Simulation summary

* β-Si3N4 [P63/m], C on Si's site next to C on Si's site, net spin 1 μB at charge +1 and 0 μB at charge 0, in a metastable form at charge +1: DD-r2SCAN + one-dimensional multiphonon theory with HSE06 coupling (remark: the pair isn't bound at some charges; from an extrapolated curve; such values missed their lab check badly, and real capture can be far faster) direct multiphonon capture cross-section at 300 K (hole capture at charge 0) 9.6e-15 cm²
* MgO [Fm-3m], Hg on Mg's site, net spin 1 μB at charge +1 and 0 μB at charge 0: r2SCAN + one-dimensional multiphonon theory with HSE06 coupling (remark: from an extrapolated curve; other routes probably dominate; such values missed their lab check badly, and real capture can be far faster) direct multiphonon capture cross-section at 300 K (hole capture at charge 0) 7.8e-19 cm²
* bixbyite In$_2$O$_3$ [Ia-3, No. 206], point defect As$_\text{O}$, net spin 0 μB at charge +3 and 1 μB at charge +2, in a metastable form at charge +3: r2SCAN + one-dimensional multiphonon theory with HSE06 coupling (remark: it has rearranged away from the named sites; a lower electronic state was found; one charge is never the lowest (negative U); one vibration describes it poorly; from an extrapolated curve; other routes probably dominate; such values missed their lab check badly, and real capture can be far faster) direct multiphonon capture cross-section at 300 K (electron capture at charge +3) 3.6e-21 cm²
* monoclinic HfO2 [P21/c], interstitial W, net spin 1 μB at charge -3 and 0 μB at charge -4: HSE06 + one-dimensional multiphonon theory (remark: one charge is never the lowest (negative U); the repulsion is overstated; such values missed their lab check badly, and real capture can be far faster) direct multiphonon capture cross-section at 300 K (electron capture at charge -3) 8.4e-23 cm², direct multiphonon capture cross-section at 450 K (electron capture at charge -3) 2.4e-21 cm², direct multiphonon capture coefficient at 300 K (electron capture at charge -3) 7.9e-16 cm³/s, activation energy of the capture cross-section near 300 K (electron capture at charge -3) 0.24 eV
* rutile SnO2 [P42/mnm], Y on Sn's site, net spin 2 μB at charge +1 and 1 μB at charge 0: DD-r2SCAN + one-dimensional multiphonon theory with HSE06 coupling (remark: from an extrapolated curve; such values missed their lab check badly, and real capture can be far faster) direct multiphonon capture cross-section at 300 K (hole capture at charge 0) 1.1e-14 cm²
* monoclinic Ga$_2$O$_3$, point defect Ir$_\text{Ga}$, on the Ga site with 6 O neighbours at a mean 2.00 Å, net spin 2 μB at charge +2 and 1 μB at charge +1: DD-r2SCAN + one-dimensional multiphonon theory with HSE06 coupling (remark: the host also self-traps holes; other routes probably dominate; the repulsion is overstated; such values missed their lab check badly, and real capture can be far faster) direct multiphonon capture cross-section at 300 K (hole capture at charge +1) 3.1e-24 cm²
* alpha-Al2O3 [R-3c], In on Al's site, net spin 1 μB at charge -1 and 0 μB at charge -2: HISS + one-dimensional multiphonon theory with HSE06 coupling (remark: one charge is never the lowest (negative U); such values missed their lab check badly, and real capture can be far faster) direct multiphonon capture cross-section at 300 K (electron capture at charge -1) 1.2e-15 cm²
* zinc blende InP [F-43m, No. 216], point defect In$_\text{i}$, net spin 0 μB at charge +3 and 1 μB at charge +2: r2SCAN + one-dimensional multiphonon theory with HSE06 coupling (remark: other routes probably dominate; depends on where the coupling is taken; such values missed their lab check badly, and real capture can be far faster) direct multiphonon capture cross-section at 300 K (hole capture at charge +2) 2.5e-21 cm²
* cubic diamond (C), H$_\text{i}$–Be$_\text{C}$, net spin 1 μB at charge 0 and 0 μB at charge -1: HSE06 + one-dimensional multiphonon theory (remark: the carrier changes its orbital on the way; from an extrapolated curve; other routes probably dominate; near or past the s-wave limit, so it only shows fast capture; such values missed their lab check badly, and real capture can be far faster) direct multiphonon capture cross-section at 300 K (hole capture at charge -1) 7.1e-14 cm², direct multiphonon capture cross-section at 150 K (hole capture at charge -1) 1.4e-13 cm², direct multiphonon capture cross-section at 450 K (hole capture at charge -1) 5.1e-14 cm², direct multiphonon capture coefficient at 300 K (hole capture at charge -1) 1.1e-06 cm³/s, activation energy of the capture cross-section near 300 K (hole capture at charge -1) -0.02 eV
* cubic Y2O3 [Ia-3], Sn on Y's site, on the Y site with 6 O neighbours at a mean 2.28 Å, net spin 1 μB at charge -2 and 0 μB at charge -3: HISS + one-dimensional multiphonon theory with HSE06 coupling (remark: one charge is never the lowest (negative U); depends on where the coupling is taken; such values missed their lab check badly, and real capture can be far faster) direct multiphonon capture cross-section at 300 K (electron capture at charge -2) 3.9e-22 cm²
* 4H-SiC, V$_\text{Si}$–S$_\text{C}$, on the hexagonal site of C and the quasi-cubic site of Si, net spin 1 μB at charge -1 and 0 μB at charge -2: HSE06 + one-dimensional multiphonon theory (remark: the carrier changes its orbital on the way; from an extrapolated curve; other routes probably dominate; such values missed their lab check badly, and real capture can be far faster) direct multiphonon capture cross-section at 300 K (hole capture at charge -2) 7.1e-24 cm², direct multiphonon capture cross-section at 150 K (hole capture at charge -2) 6.5e-24 cm², direct multiphonon capture cross-section at 450 K (hole capture at charge -2) 2e-23 cm², direct multiphonon capture coefficient at 300 K (hole capture at charge -2) 6.5e-17 cm³/s, activation energy of the capture cross-section near 300 K (hole capture at charge -2) 0.04 eV
* tetragonal SrTiO$_3$, point defect Co$_\text{Ti}$, net spin 3 μB at charge 0 and 4 μB at charge -1, in a metastable form at charge 0: HISS + one-dimensional multiphonon theory with HSE06 coupling (remark: depends on the cell's size; may include a distortion of the host itself; from an extrapolated curve; other routes probably dominate; such values missed their lab check badly, and real capture can be far faster) direct multiphonon capture cross-section at 300 K (hole capture at charge -1) 1.1e-16 cm²
* zinc blende GaAs [F-43m, No. 216], V$_\text{As}$–O$_\text{As}$, net spin 1 μB at charge +1 and 0 μB at charge 0, in a metastable form at charge +1: DD-r2SCAN + one-dimensional multiphonon theory with HSE06 coupling (remark: one charge is never the lowest (negative U); one vibration describes it poorly; from an extrapolated curve; such values missed their lab check badly, and real capture can be far faster) direct multiphonon capture cross-section at 300 K (hole capture at charge 0) 7.4e-15 cm²
* ordered Hf$_{0.5}$Zr$_{0.5}$O$_2$ [Pc, No. 7], point defect C$_\text{O}$, on the O site with 1 Hf + 2 Zr neighbours at a mean 2.11 Å, net spin 1 μB at charge +1 and 0 μB at charge 0, in a metastable form at charge +1: HISS + one-dimensional multiphonon theory with HSE06 coupling (remark: one charge is never the lowest (negative U); other routes probably dominate; depends on where the coupling is taken; such values missed their lab check badly, and real capture can be far faster) direct multiphonon capture cross-section at 300 K (electron capture at charge +1) 2.5e-20 cm²
* rutile TiO$_2$, point defect Cr$_\text{Ti}$, net spin 0 μB at charge +2 and 1 μB at charge +1: HSE06 + one-dimensional multiphonon theory (remark: a lower electronic state was found; depends on the cell's size; from an extrapolated curve; other routes probably dominate; such values missed their lab check badly, and real capture can be far faster) direct multiphonon capture cross-section at 300 K (electron capture at charge +2) 2e-23 cm², direct multiphonon capture cross-section at 150 K (electron capture at charge +2) 3.2e-24 cm², direct multiphonon capture cross-section at 450 K (electron capture at charge +2) 1.7e-22 cm², direct multiphonon capture coefficient at 300 K (electron capture at charge +2) 2.5e-16 cm³/s, activation energy of the capture cross-section near 300 K (electron capture at charge +2) 0.11 eV
* zincite (ZnO), V$_\text{Zn}$–Ga$_\text{Zn}$, net spin 2 μB at charge +1 and 1 μB at charge 0: r2SCAN + one-dimensional multiphonon theory with HSE06 coupling (remark: less sure for a partly filled level; one charge would lose its carrier to a band; such values missed their lab check badly, and real capture can be far faster) direct multiphonon capture cross-section at 300 K (hole capture at charge 0) 9.6e-18 cm²
* InGaZnO4 [P2/m], Li on Zn's site next to N on O's site, with its cations ordered, on the O site with 2 Ga + 2 Zn neighbours at a mean 2.03 Å, net spin 1 μB at charge +3 and 2 μB at charge +2, in a metastable form at charge +3: HSE06 + one-dimensional multiphonon theory (remark: it has rearranged away from the named sites; one charge is never the lowest (negative U); one charge would lose its carrier to a band; from an extrapolated curve; other routes probably dominate; such values missed their lab check badly, and real capture can be far faster) direct multiphonon capture cross-section at 300 K (electron capture at charge +3) 6.6e-20 cm², direct multiphonon capture cross-section at 150 K (electron capture at charge +3) 3.8e-21 cm², direct multiphonon capture cross-section at 450 K (electron capture at charge +3) 5.5e-19 cm², direct multiphonon capture coefficient at 300 K (electron capture at charge +3) 1.5e-12 cm³/s, activation energy of the capture cross-section near 300 K (electron capture at charge +3) 0.13 eV
* baddeleyite (ZrO$_2$), point defect Ba$_\text{Zr}$, net spin 1 μB at charge -1 and 0 μB at charge -2: HSE06 + one-dimensional multiphonon theory (remark: one charge is never the lowest (negative U); such values missed their lab check badly, and real capture can be far faster) direct multiphonon capture cross-section at 300 K (electron capture at charge -1) 1.2e-23 cm², direct multiphonon capture cross-section at 450 K (electron capture at charge -1) 9.4e-22 cm², direct multiphonon capture coefficient at 300 K (electron capture at charge -1) 8.2e-17 cm³/s, activation energy of the capture cross-section near 300 K (electron capture at charge -1) 0.27 eV
* rutile GeO$_2$, point defect Cr$_\text{Ge}$, net spin 2 μB at charge 0 and 3 μB at charge -1: r2SCAN + one-dimensional multiphonon theory with HSE06 coupling (remark: from an extrapolated curve; other routes probably dominate; such values missed their lab check badly, and real capture can be far faster) direct multiphonon capture cross-section at 300 K (hole capture at charge -1) 1.1e-14 cm²
* zinc-blende CdTe [F-43m], Os on Cd's site, net spin 1 μB at charge +1 and 2 μB at charge 0: HISS + one-dimensional multiphonon theory with HSE06 coupling (remark: the spin is unsure; from an extrapolated curve; other routes probably dominate; such values missed their lab check badly, and real capture can be far faster) direct multiphonon capture cross-section at 300 K (electron capture at charge +1) 3.2e-21 cm², direct multiphonon capture cross-section at 300 K (hole capture at charge 0) 2e-20 cm²
* alpha-GaN, V$_\text{N}$–As$_\text{N}$, net spin 0 μB at charge +3 and 1 μB at charge +2, in a metastable form at charge +2: r2SCAN + one-dimensional multiphonon theory with HSE06 coupling (remark: one charge is never the lowest (negative U); one charge would lose its carrier to a band; the repulsion is overstated; such values missed their lab check badly, and real capture can be far faster) direct multiphonon capture cross-section at 300 K (hole capture at charge +2) 1.6e-23 cm²
* BN [F-43m, No. 216], point defect C$_\text{N}$, net spin 0 μB at charge +1 and 1 μB at charge 0: DD-r2SCAN + one-dimensional multiphonon theory with HSE06 coupling (remark: near or past the s-wave limit, so it only shows fast capture; such values missed their lab check badly, and real capture can be far faster) direct multiphonon capture cross-section at 300 K (hole capture at charge 0) 8.1e-14 cm²
* wurtzite AlN [P63mc], Sc on Al's site next to interstitial H, net spin 1 μB at charge 0 and 0 μB at charge -1: r2SCAN + one-dimensional multiphonon theory with HSE06 coupling (remark: one charge is never the lowest (negative U); other routes probably dominate; such values missed their lab check badly, and real capture can be far faster) direct multiphonon capture cross-section at 300 K (hole capture at charge -1) 2.2e-16 cm²
* alpha-Ge, N$_\text{Ge}$–C$_\text{Ge}$, net spin 1 μB at charge 0 and 0 μB at charge -1: DD-r2SCAN + one-dimensional multiphonon theory with HSE06 coupling (remark: from an extrapolated curve; other routes probably dominate; such values missed their lab check badly, and real capture can be far faster) direct multiphonon capture cross-section at 300 K (hole capture at charge -1) 4.9e-15 cm²